SiMe3(OMe) adsorbed on dried amorphous SiO2, with strained, exposed Si and 1.4 free OH per nm², intact molecule, surface coverage 0.69 nm^-2 by ωB97M-V//r²SCAN+rVV10 (remark: the same calculation in r2SCAN+rVV10 missed its lab check; one small patch, and a learned potential made the glass; the surface is metastable, as it has a lower form) → energy of adsorption, negative when adsorption is favorable -1.59 eV